Computed values

Task: estimate the r²SCAN result for Co2Al9 in P2_1/c.
Answer: phonon energy below which half of the resistivity at 77 K lies 21 meV

Q: What does r²SCAN give for anti-CdI2-type Ti2O in P-3m1?
A: The phonon energy below which half of the resistivity at 77 K lies is 27 meV.

Task: estimate the r²SCAN result for SrPdGe3 in I4mm.
Answer: phonon energy below which half of the resistivity at 77 K lies 12 meV

Q: What does r²SCAN give for TaW7 in P4/mmm?
A: The phonon energy below which half of the resistivity at 77 K lies is 20 meV.

Task: estimate the GGA-PBEsol result for Ni5Ge3 in C2/c.
Answer: phonon energy below which half of the resistivity at 77 K lies 10 meV

Q: What does PBEsol + SOC give for 1T-Ta2CS2 in P-3m1?
A: The phonon energy below which half of the resistivity at 77 K lies is 13 meV.

Q: What does PBEsol + SOC give for In2BiTe in R-3m?
A: The phonon energy below which half of the resistivity at 77 K lies is 7.4 meV.

Task: estimate the PBEsol + SOC result for Mg3Ir in P6_3cm.
Answer: phonon energy below which half of the resistivity at 77 K lies 9.5 meV

Q: What does r²SCAN give for LaRu2GeN in Cmcm?
A: The phonon energy below which half of the resistivity at 77 K lies is 15 meV.

Task: estimate the PBEsol + SOC result for LaPtAuGa2 in P4/nmm.
Answer: phonon energy below which half of the resistivity at 77 K lies 6.5 meV

Q: What does PBEsol + SOC give for Hf3Ge2 in P4/mbm?
A: The phonon energy below which half of the resistivity at 77 K lies is 12 meV.

Task: estimate the PBEsol + SOC result for SrAuAl in P2_13.
Answer: phonon energy below which half of the resistivity at 77 K lies 6.8 meV